We ran harmonic transition-state theory on rev-vdW-DF2 on the reaction Pt(CH3)2* + H* → Pt(CH3)* + CH4* on Si-terminated PtSi(011) (axes b < a < c) (remark: this method missed its lab check on barriers; a pose with a barely broken bond is lower; a much lower path may exist) and found that its log10 k_fwd (s⁻¹ per site, unit coverages) at 200 °C is -0.2, its log10 k_fwd (s⁻¹ per site, unit coverages) at 300 °C is 2.1 and its log10 k_fwd (s⁻¹ per site, unit coverages) at 400 °C is 3.7.
When the reaction SiCl4* → SiCl3* + Cl* on Si-terminated IrSi(011) (axes b < a < c) is calculated with harmonic transition-state theory on RPBE//rev-vdW-DF2 (remark: the reactant is unbound in this method, so this means little), the 200 °C forward rate constant, log10(k/s⁻¹) is 0.8, the 300 °C forward rate constant, log10(k/s⁻¹) is 2.9 and the 400 °C forward rate constant, log10(k/s⁻¹) is 4.3.
We ran harmonic transition-state theory on optB88-vdW//rev-vdW-DF2 on the reaction Ti(N(CH3)2)* → Ti* + N(CH3)2* on Si-terminated C54-TiSi2(111) (remark: the same calculation in rev-vdW-DF2 missed its lab check on barriers; the saddle has no imaginary mode on a rigid slab; the surface itself rearranges) and found that its 200 °C forward rate constant, log10(k/s⁻¹) is -1.4, its 300 °C forward rate constant, log10(k/s⁻¹) is 0.8, its 400 °C forward rate constant, log10(k/s⁻¹) is 2.3 and its lg(k_rev/s⁻¹) at 300 °C, site-normalised, unit coverages is 7.1.
We ran harmonic transition-state theory on RPBE//rev-vdW-DF2 on the reaction H2* + Cl* → HCl* + H* on Si-terminated TiSi(210) (axes b < c < a) and found that its log10 k_fwd (s⁻¹ per site, unit coverages) at 200 °C is -1.4, its log10 k_fwd (s⁻¹ per site, unit coverages) at 300 °C is 1.0, its log10 k_fwd (s⁻¹ per site, unit coverages) at 400 °C is 2.7 and its lg(k_rev/s⁻¹) at 300 °C, site-normalised, unit coverages is 10.5.
We ran harmonic transition-state theory on optB88-vdW//rev-vdW-DF2 on Ru(C2H4)Cl(CO)3(a) → RuCl(CO)3(a) + C2H4(a) at the Al-terminated RuAl(100) surface (remark: the same calculation in rev-vdW-DF2 missed its lab check on barriers; further bonds break past the saddle) and found that its 200 °C forward rate constant, log10(k/s⁻¹) is 7.0, its 300 °C forward rate constant, log10(k/s⁻¹) is 8.3, its 400 °C forward rate constant, log10(k/s⁻¹) is 9.2 and its lg(k_rev/s⁻¹) at 300 °C, site-normalised, unit coverages is 1.7.
When the surface reaction Al(N(CH3)2)3(ads) + RhCl(PF3)2(ads) → Al(N(CH3)2)3Cl(ads) + Rh(PF3)2(ads) on Al/Rh-terminated RhAl(110) is calculated with harmonic transition-state theory on r²SCAN+rVV10//rev-vdW-DF2 (remark: the same calculation in rev-vdW-DF2 missed its lab check on barriers; the saddle is only one stage's, and another may be higher; a much lower path may exist; DFT didn't follow the whole path), the log10 k_fwd (s⁻¹ per site, unit coverages) at 200 °C is -12.1, the log10 k_fwd (s⁻¹ per site, unit coverages) at 300 °C is -8.0, the log10 k_fwd (s⁻¹ per site, unit coverages) at 400 °C is -5.1 and the lg(k_rev/s⁻¹) at 300 °C, site-normalised, unit coverages is -12.6.
When the reaction Ir(acac)(CO)2* → Ir(acac)(CO)* + CO* on Ir(111) precovered with 5.0 O per nm² (1.61 nm² cell, acac: acetylacetonate) is calculated with harmonic transition-state theory on optB88-vdW//rev-vdW-DF2 (remark: the same calculation in rev-vdW-DF2 missed its lab check on clean surfaces' barriers; may be too fast, as any rise to the separated fragments isn't counted), the 200 °C forward rate constant, log10(k/s⁻¹) is 7.5, the 300 °C forward rate constant, log10(k/s⁻¹) is 8.5, the 400 °C forward rate constant, log10(k/s⁻¹) is 9.2 and the log10 of the reactive sticking probability at 300 °C, assuming no blocking by the layer is 0.0.
We ran harmonic transition-state theory on optB88-vdW//rev-vdW-DF2 on loss of one I atom from adsorbed MoOI to the surface, forming MoO* and I*, on Si-terminated Mo3Si(110) (remark: the same calculation in rev-vdW-DF2 missed its lab check on barriers) and found that its 200 °C forward rate constant, log10(k/s⁻¹) is 6.3, its 300 °C forward rate constant, log10(k/s⁻¹) is 7.4, its 400 °C forward rate constant, log10(k/s⁻¹) is 8.1 and its lg(k_rev/s⁻¹) at 300 °C, site-normalised, unit coverages is 12.2.
When the reaction CH3C(CH)CH3* → CH3C(C)CH3* + H* on Ru(10-11) is calculated with harmonic transition-state theory on r²SCAN+rVV10//rev-vdW-DF2 (remark: the same calculation in rev-vdW-DF2 missed its lab check on barriers), the 200 °C forward rate constant, log10(k/s⁻¹) is 12.2, the 300 °C forward rate constant, log10(k/s⁻¹) is 12.5, the 400 °C forward rate constant, log10(k/s⁻¹) is 12.6 and the lg(k_rev/s⁻¹) at 300 °C, site-normalised, unit coverages is 5.9.
We ran harmonic transition-state theory on optB88-vdW//rev-vdW-DF2 on the surface reaction CH2* → CH* + H* on the Al-terminated γ-TiAl(110) surface (remark: the same calculation in rev-vdW-DF2 missed its lab check on barriers) and found that its 200 °C forward rate constant, log10(k/s⁻¹) is 9.2, its 300 °C forward rate constant, log10(k/s⁻¹) is 9.9, its 400 °C forward rate constant, log10(k/s⁻¹) is 10.4 and its lg(k_rev/s⁻¹) at 300 °C, site-normalised, unit coverages is 5.6.
When breakdown of CCN already adsorbed on Al/Sc-terminated Al3Sc(111) into CN* and adsorbed C is calculated with harmonic transition-state theory on r²SCAN+rVV10//rev-vdW-DF2 (remark: the same calculation in rev-vdW-DF2 missed its lab check on barriers), the 200 °C forward rate constant, log10(k/s⁻¹) is -3.7, the 300 °C forward rate constant, log10(k/s⁻¹) is -0.8 and the 400 °C forward rate constant, log10(k/s⁻¹) is 1.3.
We ran harmonic transition-state theory on rev-vdW-DF2 on amidinate ligand loss from Al(CH3CH(CH2)CH3)(Me-amd)* to give Al(CH3CH(CH2)CH3)* and Me-amd* on Al/Ni-terminated NiAl(110) (Me-amd: N,N'-dimethylacetamidinate) (remark: this method missed its lab check on barriers; the saddle has no imaginary mode on a rigid slab) and found that its 200 °C forward rate constant, log10(k/s⁻¹) is 4.9, its 300 °C forward rate constant, log10(k/s⁻¹) is 6.1, its 400 °C forward rate constant, log10(k/s⁻¹) is 6.9 and its lg(k_rev/s⁻¹) at 300 °C, site-normalised, unit coverages is 10.4.
We ran harmonic transition-state theory on RPBE//rev-vdW-DF2 on the elementary step Al(CH3)3* → Al(CH3)2* + CH3* over the Al termination of θ-CuAl2(001) in the presence of 6.8 preadsorbed CH3 species per nm² (cell cross-section 1.46 nm^2) (remark: the surface itself rearranges; the layer rearranges into a higher form than its reference, and a lower one may exist; the reactant is unbound in this method, so this means little) and found that its 200 °C forward rate constant, log10(k/s⁻¹) is -12.7, its 300 °C forward rate constant, log10(k/s⁻¹) is -8.6 and its 400 °C forward rate constant, log10(k/s⁻¹) is -5.8.
We ran harmonic transition-state theory on RPBE//rev-vdW-DF2 on the reaction MoCl4* + SiCl3* → MoCl3* + SiCl4* on Si-terminated hexagonal MoSi2(10-11) (remark: the surface itself rearranges; only an estimate, as no saddle converged; further bonds break past the saddle) and found that its log10 k_fwd (s⁻¹ per site, unit coverages) at 200 °C is 5.8, its log10 k_fwd (s⁻¹ per site, unit coverages) at 300 °C is 7.0, its log10 k_fwd (s⁻¹ per site, unit coverages) at 400 °C is 7.8 and its lg(k_rev/s⁻¹) at 300 °C, site-normalised, unit coverages is 1.9.
When cyclo[C(CH3)(SiH3)CHCHCHCH]* → cyclo[C(CH3)(SiH2)CHCHCHCH]* + H* on the Sc/Si-terminated ScSi(010) surface (axes c < a < b) is calculated with harmonic transition-state theory on r²SCAN+rVV10//rev-vdW-DF2 (remark: the same calculation in rev-vdW-DF2 missed its lab check on barriers; the program warned about an electronic state; it probably has a faster way to split), the 200 °C forward rate constant, log10(k/s⁻¹) is 10.0, the 300 °C forward rate constant, log10(k/s⁻¹) is 10.6, the 400 °C forward rate constant, log10(k/s⁻¹) is 11.1, the lg(k_rev/s⁻¹) at 300 °C, site-normalised, unit coverages is 9.0 and the log10 of the reaction probability per gas-surface collision at 300 °C is 0.0.
We ran harmonic transition-state theory on RPBE//rev-vdW-DF2 on CH3NCH(a) → CH3N(a) + CH(a) at the Si-terminated CoSi2(111) surface and found that its 200 °C forward rate constant, log10(k/s⁻¹) is -3.6, its 300 °C forward rate constant, log10(k/s⁻¹) is -0.8, its 400 °C forward rate constant, log10(k/s⁻¹) is 1.2 and its lg(k_rev/s⁻¹) at 300 °C, site-normalised, unit coverages is 9.7.